Simulation summary

compound  symmetry  system  method  remark  mean electron effective mass [electron masses]
SnSSe  C2  -  PBEsol  -  0.33
tetragonal ordered Ge$_{0.5}$Si$_{2.5}$N$_4$  I-4  -  GFN1-xTB (tight binding)  -  0.93
HfSnSeS$_3$  -  atomically thin sheet, uniaxial strain of +0.8% in the sheet plane, transverse to the shortest primitive vector  PBE  doubtful: the gap is so narrow that the bands may be inverted  0.35
LaScAl2O6  P4/mmm  -  PBE  -  0.76
Al2YLuO6  Pm  -  r2SCAN  -  0.40
monoclinic SnSi$_5$  P2$_1$/m  -1% (001) biaxial strain  r2SCAN  doubtful: the gap is so narrow that the bands may be inverted  0.26
orthorhombic La$_2$YTaO$_7$  Cmmm  -  RPBE  doubtful  0.94
monoclinic ordered Sn$_{0.125}$Si$_{0.875}$C  Pm  shear strain of +1.5% between the [010] and [100] directions  GFN1-xTB (tight binding)  -  0.54